We ran transition-state theory on r2SCAN+rVV10 on the reaction CHO2* + H2 → HCOOH + H* at a full inhibitor layer of HCOOH (bound by HCOOH → CHO2* + ½ H2; 5.6 per nm²) on TiN(100) (clean surface) (lateral cell area 1.78 nm², under 10 Pa of gas) (remark: this method missed its lab check on layers' densities and losses; a higher saddle may lie on the way) and found that its log10 of the site-normalised net rate (s⁻¹) at 150 °C, parallel reactions not considered is -26.9, its log10 of the site-normalised net rate (s⁻¹) at 250 °C, parallel reactions not considered is -20.3, its log10 of the site-normalised net rate (s⁻¹) at 350 °C, parallel reactions not considered is -15.8 and its log10 of the site-normalised net rate (s⁻¹) at 450 °C, parallel reactions not considered is -12.6.